DFT results

β-ZrF<sub>4</sub>(100) surface, ligand transfer F* + AlCl(CH3)2 → CH3* + AlFCl(CH3), which hands CH3 to a top Zr atom (originally bonded to 6 F; already with 1 CH3 in place of as many F), 1.54 nm² surface cell by r2SCAN+rVV10 (remark: the product has a lower form) → zero-point correction to the reaction energy (from the separated reactants to the separated products) -0.03 eV
bare MgO(100), etch step COF2(g) → COF (on 1 Mg and 1 O) + F (on 2 Mg), with the surface's Mg-O parted (COF2 breaking its C-F bond), 1.41 nm² cell by r2SCAN+rVV10 (remark: the product is barely a minimum) → zero-point correction to the reaction energy (from the separated reactants to the product) 0.03 eV
amorphous Ta2O5 with 4.7 OH per nm², reaction O-H* + O-Zr(NEtMe)3* → (O)2Zr(NEtMe)2* + HNEtMe (later ligand exchange; following O-H* + Zr(NEtMe)4 → O-Zr(NEtMe)3* + HNEtMe; the grafted Zr is bonded to one O and one OH of the surface), 1.27 nm² cell by r2SCAN+rVV10 (remark: may be largely strain; one patch of a glass that a learned potential made) → zero-point correction to the reaction energy (to the separated products) 0.04 eV
Ta(110) with 7.3×10¹⁴ cm⁻² F adsorbed on the terrace, etch step *TaF3 + *F → TaF4(g) (the Ta is an adatom, and takes F from the terrace), 1.23 nm² surface cell by r2SCAN+rVV10 (remark: the open-shell product is less sure) → zero-point correction to the reaction energy (to the separated products) -0.01 eV
amorphous Si<sub>2</sub>N<sub>2</sub>O surface bearing 1.7 NH<sub>2</sub> groups, 3.4 OH groups and 3.4 NH groups per square nanometer, etch step (*NH)(*O)SiF2 + HF(g) + NH3(g) → (*NH)SiF3 + *OH + NH3(g) (HF breaking the Si-O back bond, with NH3 as the proton's relay; once the site has reacted with 1 HF), Si site (starting bonds F 1.58, F 1.60, O 1.62, N 1.68 Å) whose 1.62 Å bond is broken, cell area 1.18 nm² by r2SCAN+rVV10 (remark: its edge-sharing tetrahedra may be unusually reactive; one patch of a glass that a learned potential made; one site of one small amorphous model; the surface is metastable, as it has a lower form) → zero-point correction to the reaction energy (from the separated reactants to the separated products) 0.10 eV
Ge(111), with one Br on each top Ge atom, etch step (*Ge)2GeBr2 + HF(g) → (*Ge)GeBr2F + *GeH (HF breaking the Ge-Ge back bond; once the site has reacted with 1 Br2), 1.25 nm² cell by r2SCAN+rVV10 (remark: an adsorbed atom starts beneath the surface; includes the strain of a crowded layer; its electronic state is in doubt; other bonds change too; the path was followed in a higher electronic state) → zero-point correction to the reaction energy (from the separated reactants to the product) -0.02 eV
Si0.5Ge0.5(100)-(2×1), with one Cl on each dimer atom, etch step (*GeCl)(*Si)2SiCl + H(g) → Si-H-Si, with the radical bridging the two atoms whose bond has parted (H• breaking the Si-Si back bond), at a site where one Si atom starts bonded to Cl at 2.05, Si at 2.35, Si at 2.36, Ge at 2.47 Å, 1.22 nm² cell by r2SCAN+rVV10 (remark: its electronic state is in doubt; one random arrangement of the alloy) → zero-point correction to the reaction energy (from the separated reactants to the product) 0.17 eV
a-Zr<sub>2</sub>Al<sub>2</sub>O<sub>7</sub>, reaction Al-O + HCl → Al-Cl + H-O of one molecule with one Al-O bond, attack on Al with 5 O ligands, at one bond of length 1.85 Å selected for a low TS, leaving O attached to 1 Al and 3 Zr at 91°, 101° and 110° relative to the bond by r2SCAN+rVV10 (remark: a learned potential made the glass; other bonds change too; the molecule falls apart with no barrier; the attacked bond doesn't fully break) → zero-point correction to the reaction energy (from the free gas and the empty glass) 0.16 eV